Simulation summary

Ga-substituted m-phase Hf₀.₅Zr₀.₅O₂ (P21/c) with a Ga cation fraction of 6.25% and a compensating O-vacancy fraction of 1.56%, 0 GPa, Hf₁₅Zr₁₅Ga₂O₆₃ quasirandom supercell, single configuration by LDA (remark: not checked against measurements) → calculated energy band gap (counting any defect levels) 3.7 eV
Ga-substituted m-phase Hf₀.₅Zr₀.₅O₂ (P21/c) with a Ga cation fraction of 12.5% and a compensating O-vacancy fraction of 3.12%, -2% biaxial strain relative to the polar phase's (001) plane, lowest-energy orientation for this phase, one Hf₁₄Zr₁₄Ga₄O₆₂ SQS cell by HSE06 on r2SCAN+rVV10 geometries (remark: not checked against measurements) → calculated energy band gap (counting any defect levels) 5.4 eV